hybrid DFT (HSE06) run on wurtzite cadmium sulphide, C_S finished: distance from the C atom to its nearest neighbour, Cd (charge -1) = 2.20 Å, displacement of the C atom from the lattice site (charge -1) = 0.03 Å, distance from the C atom to its nearest neighbour, Cd (charge -2) = 2.14 Å, displacement of the C atom from the lattice site (charge -2) = 0.02 Å
DD-RSH-CAM run on wurtzite cadmium selenide, C_Se finished: distance from the C atom to its nearest neighbour, Cd (charge -1) = 2.20 Å, displacement of the C atom from the lattice site (charge -1) = 0.05 Å, distance from the C atom to its nearest neighbour, Cd (charge -2) = 2.15 Å, displacement of the C atom from the lattice site (charge -2) = 0.01 Å